First-principles data

With PBEsol (partly with r2SCAN force constants) + T-matrix and Boltzmann transport, we obtain for a Sc_{Ga} center in zinc-blende GaAs (1 × 10²⁰ neutral defects per cubic centimeter) (remark: the same calculation in r2SCAN missed its lab check; from a small supercell, whose images affect the defect strongly) a mean phonon-defect scattering rate (0.5 THz) of 0.13 ns⁻¹, a mean phonon-defect scattering rate (1 THz) of 3.4 ns⁻¹, a mean phonon-defect scattering rate (1.5 THz) of 55 ns⁻¹, a mean phonon-defect scattering rate (2 THz) of 83 ns⁻¹, a mean phonon-defect scattering rate (3 THz) of 37 ns⁻¹ and a mean phonon-defect scattering rate (4 THz) of 3.8 ns⁻¹.
With ωB97M-V//r2SCAN+rVV10, we obtain for the reaction PCl3 → PCl2* + Cl* on amorphous Al2O3 with 7.2×10¹⁴ OH/cm² (1.11 nm² of surface per supercell) (remark: not checked against measurements; one patch of a glass that a learned potential made; other bonds change too; the slab has a lower form) a reaction energy (from the separated reactants to the adsorbed products, with the surface annealed) of -1.03 eV.
With hybrid DFT (HSE06), we obtain for a S_{N} center in beta-Si3N4 (space group P6_3/m, No. 176) (3-coordinate N site, mean N–Si bond length 1.73 Å, spin-only moments 1 μB (charge 0) and 0 μB (charge -1)) (remark: one charge is never the lowest (negative U); such values missed their lab check) a relaxation energy (charge 0, from the geometry of charge -1) of 1.27 eV, a Huang Rhys factor (charge 0, from the geometry of charge -1) of 28, an effective phonon energy (charge 0, along the 0/-1 configuration coordinate) of 41 meV, a relaxation energy (charge -1, from the geometry of charge 0) of 1.38 eV, a Huang Rhys factor (charge -1, from the geometry of charge 0) of 27 and an effective phonon energy (charge -1, along the 0/-1 configuration coordinate) of 46 meV.
With RPBE on rescaled rev-vdW-DF2 geometries, we obtain for I in place of one Ru atom 4.2 Å below the Ru(0001) surface (remark: the same calculation in rev-vdW-DF2 missed its lab check on pure metals) a substitution energy (I taken from gaseous HI minus ½ H2, Ru returned to solid Ru) of 4.18 eV.
With r2SCAN+rVV10, we obtain for one V atom on free-standing single-layer h-BN with a one-ring hole of six atoms, mono-H-terminated at its 6 rim atoms (remark: not checked against measurements) a barrier to pass through the sheet from where it lands of 0.58 eV.
With HSE06-D3//r2SCAN+rVV10, we obtain for Zr(NEtMe)4 adsorbed on amorphous SiO2 with 4.1 OH per nm² (coverage 0.69 per nm², reacted: ZrC12H34N4 (with H2 from the surface, on O)) (remark: the same calculation in r2SCAN+rVV10 missed its lab check; one small patch, and a learned potential made the glass; the surface is metastable, as it has a lower form; other products may be lower) a reactive adsorption energy from the gas (negative if exothermic) of -3.46 eV.
With LAK on r2SCAN geometries, we obtain for an O atom (bonded to 1 In, 1 Ga and 2 Zn; 2.80 Å from the defect) at an O vacancy (charge 0; the missing O was bonded to 2 Ga and 1 Zn; nearest metals Zn at 1.6 Å, Ga at 1.8 Å, Ga at 1.8 Å, Zn at 3.2 Å and In at 3.4 Å) in a-InGaZnO4 model prepared by cooling at 270 K/ps (remark: such values missed their lab check; a learned potential made the glass) a quadrupole coupling C_Q of ¹⁷O of 2.34 MHz.
With optB88-vdW//rev-vdW-DF2, we obtain for the reaction Mo(N(CH3)2)4* + H* → Mo(N(CH3)2)3* + HN(CH3)2* on Mo(321) (remark: the same calculation in rev-vdW-DF2 missed its lab check; the barrier may be far too high, as the path may not begin at the reactant's lowest pose; only an estimate, as no saddle converged; further bonds break past the saddle) an activation barrier from the separately adsorbed reactants of 0.85 eV.